Simulation summary

| Crystal | Space group | Case | Functional | Result |
|---|---|---|---|---|
| SiGe5P8 | Pm | - | PET-MAD-S 1.6 (machine-learned potential) | lowest zone-center optical phonon frequency (negative if imaginary) -127.5 cm-1 |
| Ti2PbBaO6 | Amm2 | +0.8% uniaxial strain along [001] | MACE-MPA-0 (machine-learned potential) | atomic volume 13.4 A^3/atom |